the gas-phase dissociative ionization e⁻ + RhH2Cl → RhHCl + H⁺ + 2 e⁻ was studied in PBE0-D3(BJ)//ωB97X-D3(BJ) (remark: not checked against measurements; a species has a lower, rearranged form), where its thermochemical threshold energy at 0 K equals 16.25 eV.
O vacancy near the amorphous HfO2/amorphous In2O3 interface (0.3 Å into the amorphous In2O3 from interface 2, total charge 0, reaction: the O vacancy + H2 → 2 H on its cations) was studied in HSE06 (remark: one path at one site in one model; not checked against measurements), where its energy of the transition state relative to the neutral site alone and H2 in the gas equals 1.16 eV and its energy of the final state relative to the neutral site alone and H2 in the gas equals 0.28 eV.
Within PBE0-D3(BJ)//ωB97X-D3(BJ), the gas-phase dissociative electron attachment e⁻ + BH2(NMe3) → BH2⁻ + NMe3 (remark: not checked against measurements; a ground state's spin is unsure) is found to have a thermochemical threshold energy at 0 K of 1.34 eV.
The reaction [C2H3O2]* + RuCpEt(CO)2 → [C2H3O2]Ru(C5H5)Et(CO)* + CO (RuCpEt(CO)2 = dicarbonyl(cyclopentadienyl)(ethyl)ruthenium) at a full inhibitor layer of acetic acid (bound by AcOH + NH2* → C2H3O2* + NH3; 4.3 per nm²) on a-Si3N4 with an areal density of 4.3 per nm² for NH2 and 4.3 per nm² for NH (1.16 nm² cell) was studied in r²SCAN+rVV10 (remark: not checked against measurements; from a constrained structure, not a true saddle; its edge-sharing tetrahedra may be unusually reactive; one patch of a glass that a learned potential made; the slab has a lower form), where its transition-state energy (relative to the separated reactants) equals 1.44 eV and its activation barrier (from the adsorbed state) equals 2.28 eV.
hexagonal wurtzite Al0.67Sc0.33N having Zn on 6.25% of its cation sites and compensating vacancies on 2.08% of its N sites (stress-free, one quasi-random Al29Sc16Zn3N47 cell, lowest unconstrained path found for polarization reversal in 48 formula units) was studied in HSE06 on r²SCAN+rVV10 geometries (remark: not checked against measurements), where its switching barrier equals 58.6 meV per formula unit.
gaseous GeCl2(thf) (name: dichloro(tetrahydrofuran)germanium) was studied in ωB97M-V//ωB97X-D3(BJ), where its Cl 3p share of the orbital emptied by vertical ionization equals 45 %, its Ge 4s share of the orbital emptied by vertical ionization equals 27 %, its Ge 4p share of the orbital emptied by vertical ionization equals 22 % and its root-mean-square radius of the orbital emptied by vertical ionization equals 2.0 Å.
Within r2SCAN, the F_O defect in a-In-Zn-O (In/Zn = 2/1) (charge +1, as a fluoride ion, with F bonded to Zn at 2.13 Å, In at 2.22 Å, Zn at 2.36 Å, In at 2.47 Å) (remark: a learned potential made the glass) is found to have a highest harmonic wavenumber of the defect's atoms, with the host held of 346 cm-1 and a Bader charge of that F of -0.81 e.
Within harmonic transition-state theory on RPBE//rev-vdW-DF2, O loss from MoO2Cl2* to give MoOCl2* and O* on the Si-terminated (112) facet of tetragonal-phase MoSi2 already carrying 8.1 Cl adatoms per nm² (1.24 nm² cell) (remark: the layer has a lower arrangement that the search missed; the surface itself rearranges; the layer rearranges into a higher form than its reference, and a lower one may exist; may include a further rebuilding of the surface; may be too fast, as any rise to the separated fragments isn't counted) is found to have a log10 of the reaction probability per collision from the gas (300 °C, if the layer doesn't block it) of -25.2.
Within a collision-limit estimate on ωB97M-V//PBE0-D3(BJ), the gas-phase reaction Li(NH2) → Li + NH2 (remark: not checked against measurements) is found to have a log10 of an upper bound on the high-pressure rate constant in s⁻¹ (200 °C) of -18.2, a log10 of an upper bound on the high-pressure rate constant in s⁻¹ (300 °C) of -12.3 and a log10 of an upper bound on the high-pressure rate constant in s⁻¹ (400 °C) of -8.1.
initially bare bixbyite In2O3(111), after replacing 6.8 O per nm² by 2 F each (1.78 nm² cell) was studied in r²SCAN+rVV10 (remark: a rebuilt layer, which a real surface needn't reach), where its mean Bader charge before the modification (surface In bonded to 3 F of the added atoms) equals 1.91 e, its mean Bader charge after the modification (surface In bonded to 3 F of the added atoms) equals 2.06 e, its mean length of the intact back bonds to O before the modification (surface In bonded to 3 F of the added atoms) equals 2.196 Å and its mean length of the intact back bonds to O after the modification (surface In bonded to 3 F of the added atoms) equals 2.168 Å.
A Zn atom (bonded to 4 O; 3.75 Å from the defect) at interstitial H (charge -1; as H on metal; nearest metals Ga at 1.5 Å, Ga at 2.3 Å, Zn at 2.5 Å, Zn at 3.0 Å and Ga at 3.1 Å) in amorphous phase of In-Ga-Zn-O with 1:1:4 cation stoichiometry was studied in r2SCAN (remark: such values missed their lab check; a learned potential made the glass; usually not the lowest form at this charge), where its quadrupole coupling C_Q of ⁶⁷Zn equals 13.0 MHz and its field-gradient asymmetry η equals 0.26.
Within transition-state theory on optB88-vdW//r²SCAN+rVV10, the reaction [C5H7O2]* + Mo(MeCp)(CO)2(NO) → [C5H7O2]Mo(MeCp)(CO)(NO)* + CO (Mo(MeCp)(CO)2(NO) = dicarbonyl(methylcyclopentadienyl)(nitrosyl)molybdenum) at a full inhibitor layer of acetylacetone (enol) (bound by Hacac + OH* → C5H7O2* + H2O; 3.6 per nm²), less one molecule per cell, on a-Al2O3 (7.2 OH/nm²) (1.11 nm² cell, gas at 10 Pa) (remark: not checked against measurements; an unconfirmed saddle; one patch of a glass that a learned potential made; the slab has a lower form; with estimated vibrations) is found to have a log10 of the net rate per site in s⁻¹, ignoring competing reactions (150 °C) of -22.8, a log10 of the net rate per site in s⁻¹, ignoring competing reactions (250 °C) of -19.0 and a log10 of the net rate per site in s⁻¹, ignoring competing reactions (350 °C) of -16.4.
Within BEEF-vdW on rescaled rev-vdW-DF2 geometries, sulfur substituting for a single silicon atom 0.6 Å beneath the nickel-terminated (100) surface of delta-Ni2Si (axes b < a < c, S relaxes off the site) (remark: the same calculation in rev-vdW-DF2 missed its lab check on pure metals) is found to have a segregation energy (from the like site 3.5 Å deep, negative if this site is favored) of -2.17 eV.
the gas-phase dissociative ionization e⁻ + BMe(OH2) → B(OH2) + CH3⁺ + 2 e⁻ was studied in B2GP-PLYP-D3(BJ)//ωB97X-D3(BJ) (remark: not checked against measurements), where its thermochemical threshold energy at 0 K equals 13.63 eV.
Within r²SCAN+rVV10, the reaction Ti(NMe2)4 → Ti(NMe2)3* + NMe2* (Ti(NMe2)4 = tetrakis(dimethylamido)titanium) at a full inhibitor layer of bis(dimethylamino)dimethylsilane (bound by SiMe2(NMe2)2 → SiC6H17N2* + ½ H2; 1.9 per nm²), less one molecule per cell, on pristine Ru(0001) (1.57 nm² cell) (remark: not checked against measurements; the inhibitors move aside, over an unknown barrier; the top may be a constrained point on the way into the layer) is found to have a transition-state energy (relative to the separated reactants) of -0.41 eV and a shift of the transition-state energy by the inhibitor (inhibited less uninhibited surface, each at its best site) of 2.58 eV.
Within r2SCAN, an O atom (bonded to 2 In and 1 Ga; 3.34 Å from the defect) at interstitial H (charge -1; as a hydroxyl; nearest metals Zn at 2.4 Å, Ga at 2.4 Å, Ga at 2.5 Å, In at 2.7 Å and Zn at 2.7 Å) in amorphous InGaZnO4 cooled from the melt at 270 K/ps (remark: such values missed their lab check; a learned potential made the glass; the structure isn't a minimum in HSE06; it may ionize in a larger cell; metals trap two of the electrons, and in HSE06 such forms are almost never as stable as charge +1) is found to have a quadrupole coupling C_Q of ¹⁷O of 5.64 MHz and a field-gradient asymmetry η of 0.56.
A surface Hf atom (bonded to 6 O, and to F of the adsorbate; 1.5 Å below the adsorbate-free surface's top heavy atom; one of 3 alike) beside the adsorbed product of the step O-H* + MoF6 → O-MoF5* + HF on monoclinic HfO2(-111) hydroxylated to 2.3 bridged and 2.3 terminal OH groups/nm² (coverage 0.76 per nm²) was studied in r²SCAN+rVV10 (remark: the product may have lower forms), where its shortest bond length Hf-O equals 2.03 Å, its longest bond length Hf-O equals 2.33 Å and its bond length Hf-F (to the adsorbate) equals 2.09 Å.
the bcc Ta(110) / bcc Mo(110) junction (listed from the bottom up, strained by up to 2.4%, close-packed rows parallel) was studied in PBEsol + Landauer transport (remark: the same calculation in r2SCAN missed its lab check; an idealized interface), where its specific resistance equals 0.666 fΩ m², its mean electron reflection probability (incident from the lower Ta) equals 59.3 %, its mean electron reflection probability (incident from the upper Mo) equals 37.4 % and its Landauer conductance per area equals 0.7265 ×10¹⁵ S/m².
cleavage of the CClBr2–F bond in gas-phase CFClBr2 was studied in PBE0-D3(BJ)//ωB97X-D3(BJ) (remark: not checked against measurements), where its bond dissociation energy at 0 K equals 4.29 eV.
the Σ89 (994)[1-10] symmetric tilt grain boundary in bcc W was studied in PBEsol (remark: the same calculation in r2SCAN missed its lab check), where its grain boundary energy equals 2.870 J/m².
Within B3LYP-D4/C-PCM, the transition state in the aqueous cleavage of the Si-Si bond of Si(OH)3-SiH3 (a cluster model of silicon) by HCl (3 further explicit waters, etchant at 1 mol/L, its parts already together, direct path with no adduct; at this point: Si-Cl forms, Si-Si breaks and 2 H transfers) is found to have a Si-Si distance (bond to the leaving group) of 3.241 Å, a magnitude of the imaginary frequency of 128 cm-1, a Si-Cl distance (forming bond) of 2.101 Å and an angle between the forming bond and the bond to the leaving group of 179 degrees.
Within r²SCAN+rVV10//rev-vdW-DF2, surface-bound CH2NH on aluminum-terminated Al3Ti(110) (remark: the same calculation in rev-vdW-DF2 missed its lab check on binding energies) is found to have a harmonic free energy of adsorption at 10 Pa (200 °C) of -0.33 eV, a harmonic free energy of adsorption at 10 Pa (300 °C) of -0.06 eV and a harmonic free energy of adsorption at 10 Pa (400 °C) of 0.21 eV.
one In atom replacing one Si atom 6.1 Å under the Si-terminated (111) face of CoSi2 was studied in RPBE on rescaled rev-vdW-DF2 geometries (remark: the same calculation in rev-vdW-DF2 missed its lab check on pure metals; the thin clean slab is slightly more stable with its upper planes slid), where its substitution energy (In taken from gaseous InH3 minus 3/2 H2, Si returned to solid Si) equals 0.34 eV.
A B atom (in BCl2; bonded to 2 Cl, and to 3 Mo of the surface) of the adsorbed product of the step BCl3 → BCl2* + Cl* on bare Mo(110) surface (coverage 0.89 per nm²) was studied in PBEsol ΔSCF on r²SCAN+rVV10 geometries (remark: not checked against measurements; the product may have lower forms), where its core-level B 1s binding-energy shift (relative to B bonded to 3 Cl in gaseous BCl3, after adding the adsorbate-free surface's work function) equals -5.20 eV.
polar orthorhombic (Pca21) Hf0.5Zr0.5O2 with Ce on 6.25% of the cation sites ((111) film at +1% biaxial strain, one quasi-random Hf15Zr15Ce2O64 cell) was studied in HSE06 on r²SCAN+rVV10 geometries (remark: not checked against measurements), where its calculated band gap (counting any defect levels) equals 3.94 eV.
Within r²SCAN+rVV10 with HSE06 band edges, interstitial C in zinc-blende InP (F-43m) (in the growth that favours it most, with chemical potentials relative to the elements of 0 eV for C) (remark: a lower state may be missing; not checked against measurements) is found to have a formation energy with Fermi level at valence band top (charge +3) of 3.89 eV, a formation energy with Fermi level at valence band top (charge +2) of 3.58 eV, a formation energy with Fermi level at valence band top (charge 0) of 4.63 eV, a formation energy with Fermi level at valence band top (charge -1) of 6.08 eV and a formation energy with Fermi level at valence band top (charge -2) of 7.67 eV.
RuI3 adsorbed on Al-terminated RuAl(100) was studied in rev-vdW-DF2 (remark: this method missed its lab check on binding energies; some starts fell apart, so it may be short-lived), where its harmonic free energy of adsorption at 10 Pa (200 °C) equals -4.26 eV, its harmonic free energy of adsorption at 10 Pa (300 °C) equals -3.97 eV and its harmonic free energy of adsorption at 10 Pa (400 °C) equals -3.68 eV.
interstitial H in a stack of amorphous HfO2 between Ti3AlC(001) electrodes (0.9 Å from the electrode's outer plane at interface 1, 7.2×10¹³ per cm²) was studied in r2SCAN (remark: one site in one model; not checked against measurements), where its formation energy at the electrode's Fermi level (against H2 molecules) equals -0.38 eV.
Within ωB97M-V//PBE0-D3(BJ), the gas-phase reaction SiHCl3 + H2O → SiCl3(OH) + H2 is found to have a reaction enthalpy at 298 K of -94.9 kJ/mol, a Gibbs energy of reaction at 298 K and 1 bar of -89 kJ/mol, a Gibbs energy of reaction at 500 K and 1 bar of -85 kJ/mol and a Gibbs energy of reaction at 700 K and 1 bar of -83 kJ/mol.
Within r²SCAN+rVV10, Ru grown pseudomorphically on Ir(100) (2 monolayers) is found to have a work function of 4.97 eV, a shortest distance from the first layer to substrate Ir of 2.74 Å, a Bader charge per atom of the first layer of 0.20 e, a magnitude of the top layer's Hirshfeld spin moment per atom of 0.00 μB and a top layer's d-band centre relative to the Fermi level of -1.44 eV.
Within r2SCAN, the Ta_i defect in tetragonal tantalum trialuminide (I4/mmm) (D022 structure) (remark: this method missed its lab check on diffusion in compounds; its lowest form is Ta on Al's site plus Al interstitial) is found to have a migration barrier (in the basal plane) of 2.37 eV, an activation energy of diffusion, formation plus migration (in the basal plane, stoichiometric crystal at 300 °C) of 7.83 eV, a migration barrier counted from the lowest metastable state on its path (in the basal plane) of 1.74 eV, a saddle-point energy relative to the unreconstructed defect (in the basal plane) of 0.60 eV, a migration barrier (along c) of 2.50 eV and an activation energy of diffusion, formation plus migration (along c, stoichiometric crystal at 300 °C) of 7.96 eV.
interstitial F in amorphous In-Ga-Zn oxide (In:Ga:Zn = 4:2:3) (at a site where it rests at charge -1 as a fluoride ion, with F bonded to Zn at 2.03 Å, In at 2.16 Å, In at 2.30 Å, Fermi level at the conduction band minimum, against ½F2) was studied in HSE06 (remark: a learned potential made the glass; not checked against measurements; one site in one model), where its formation energy (charge -1) equals -3.73 eV.